Computed values

| Crystal | Case | Theory | Remark | Result |
|---|---|---|---|---|
| aqueous cleavage of the Ge-O bond of Ge(OH)3-OSiH3 (a cluster model of SiGe's oxide) by acetic acid | with 3 extra explicit water molecules and 1 M etchant, via an associative route | ωB97M-V/SMD//B3LYP-D4 | this method missed its lab check; the change with temperature is unreliable | Gibbs free energy barrier at 80 °C (largest rise from the reactants or any preceding minimum) 64.5 kJ/mol; decadic logarithm of the Eyring–Polanyi rate per bond in s⁻¹ at 80 °C with etchant at 1 mol dm⁻³ 3.3 |
| H₂F₃⁻-induced splitting of Si(GeH₃)(OH)₂-GeH₃ (SiGe model cluster) at its Si–Ge bond under aqueous conditions | with 3 extra explicit water molecules and 1 M etchant, via an associative route | ωB97M-V/SMD//B3LYP-D4 | this method missed its lab check; the change with temperature is unreliable; ωB97M-V's barriers for Ge and SiGe are far above those from measured etch rates | Gibbs free energy barrier at 80 °C (largest rise from the reactants or any preceding minimum) 53.6 kJ/mol; decadic logarithm of the Eyring–Polanyi rate per bond in s⁻¹ at 80 °C with etchant at 1 mol dm⁻³ 4.9 |
| aqueous cleavage of the Si-N bond of Si(NHSiH3)2F-NHSiH3 (a cluster model of silicon nitride) by HO2⁻ (keeping its O-O bond) | with 3 extra explicit water molecules and 1 M etchant, via an associative route | ωB97M-V/SMD//B3LYP-D4 | this method missed its lab check; the change with temperature is unreliable; ωB97M-V's Si-N barriers are far below those from measured etch rates | Gibbs free energy barrier at 80 °C (largest rise from the reactants or any preceding minimum) 42.8 kJ/mol; decadic logarithm of the Eyring–Polanyi rate per bond in s⁻¹ at 80 °C with etchant at 1 mol dm⁻³ 6.5 |
| aqueous cleavage of the Si-O bond of Si(OH)-O at a corner of the cage Si4O6, whose other corners bear H (a cluster model of SiO2) by HF with H3O⁺ | extra explicit H2O: 3, etchant: 1 mol/L, preassociated, mechanism: associative | ωB97M-V/SMD//B3LYP-D4 | this method missed its lab check; the change with temperature is unreliable | Gibbs free energy barrier at 80 °C (largest rise from the reactants or any preceding minimum) 59.8 kJ/mol; log10 of the Eyring rate constant per bond (s⁻¹) at 80 °C and 1 M preassociated etchant 4.0 |